Computed values

Calculations on SnHfSrBaO<sub>6</sub> (space group No. 131) (under biaxial strain of -4.5% in the (001) plane, other dimensions fixed) with PBEsol yield an average distance from each atom to its closest neighbor of 2.140 Å, a shortest Hf nearest-neighbour distance of 1.965 Å and a longest Hf bond length in the first coordination shell of 2.064 Å.